First-principles data

Task: estimate the DFT-PBE result for the ZrSiC₂(101̄0) surface in P6₃mc (11.7 Å thick layer) (remark: doubtful: the cells may differ in a second way, such as a distortion that only some of them made, so their differences needn't come from the stated change).
Answer: average nearest-neighbor distance 1.943 angstrom, film thickness t from the outermost nuclear positions 10.04 angstrom and shortest interatomic distance d_min 1.784 angstrom

Task: estimate the rev-vdW-DF2 result for an atomically thin sheet of tungsten difluoride dioxide in Pmc2₁ (2-layer slab) (remark: doubtful).
Answer: average nearest-neighbor distance 1.820 angstrom, geometric thickness (center to center of the outermost atoms) 11.11 angstrom and average layer-to-layer distance 7.419 angstrom

Q: What does DFT-PBEsol give for the CuPt-ordered InAs₀.₅Sb₀.₅(112̄0) surface in R3m (6.7 Å thick layer)?
A: The average nearest-neighbor distance is 2.682 angstrom, the film thickness t from the outermost nuclear positions is 5.198 angstrom and the shortest interatomic distance d_min is 2.614 angstrom.

Task: estimate the DFT-PBE result for the ZrHfCo₄Si₄(010) surface in C2/m (3.7 Å thick layer).
Answer: average nearest-neighbor distance 2.318 angstrom, film thickness t from the outermost nuclear positions 2.489 angstrom and shortest interatomic distance d_min 2.221 angstrom

Task: estimate the DFT-PBE result for the CrAuS₂(112̄0) surface in R3̄m (5.3 Å thick layer).
Answer: average nearest-neighbor distance 2.309 angstrom, film thickness t from the outermost nuclear positions 3.548 angstrom and shortest interatomic distance d_min 2.276 angstrom

Q: What does DFT (r2SCAN) give for the CdCs₄AsP(112̄0) surface in R3m (12.4 Å thick layer)?
A: The average nearest-neighbor distance is 3.068 angstrom, the film thickness t from the outermost nuclear positions is 9.918 angstrom and the shortest interatomic distance d_min is 2.393 angstrom.

Q: What does rev-vdW-DF2 give for a slab model of the (112̄0) surface of germanium monotelluride (approx. thickness 8 Å, Sn instead of the outermost Ge)?
A: The average nearest-neighbor distance is 2.903 angstrom, the geometric thickness (center to center of the outermost atoms) is 6.671 angstrom and the distance from a substituted site to the nearest host atom in the film is 2.956 angstrom.

Q: What does DFT-PBEsol give for a slab model of the (101) surface of bismuth oxytelluride (slab thickness of about 8 Å, indexed in the ordered cell, Bi atoms nearest the surface replaced with As)?
A: The average nearest-neighbor distance is 2.191 angstrom, the geometric thickness (center to center of the outermost atoms) is 5.375 angstrom and the distance from a substituted site to the nearest host atom in the film is 1.821 angstrom.

Q: What does DFT-PBE give for the (11-20) surface of Al5PAs3Sb in R3m (8.2 Å film)?
A: The average nearest-neighbor distance is 2.452 angstrom, the film thickness t from the outermost nuclear positions is 7.388 angstrom and the shortest interatomic distance d_min is 2.335 angstrom.

Q: What does DFT-PBEsol give for the AlWAs(110) surface in I4mm (11.6 Å thick layer)?
A: The average nearest-neighbor distance is 2.598 angstrom, the film thickness t from the outermost nuclear positions is 9.527 angstrom and the shortest interatomic distance d_min is 2.513 angstrom.

Task: estimate the PBE+D3(BJ) result for an atomically thin sheet of SnZrSe₄ in P2/m (2-layer slab).
Answer: average nearest-neighbor distance 2.690 angstrom, geometric thickness (center to center of the outermost atoms) 9.313 angstrom and average layer-to-layer distance 6.101 angstrom

Task: estimate the PBE+D3(BJ) result for an atomically thin sheet of SnCuO₂ in P4mm (3-layer slab).
Answer: average nearest-neighbor distance 2.026 angstrom, geometric thickness (center to center of the outermost atoms) 10.21 angstrom and average layer-to-layer distance 4.331 angstrom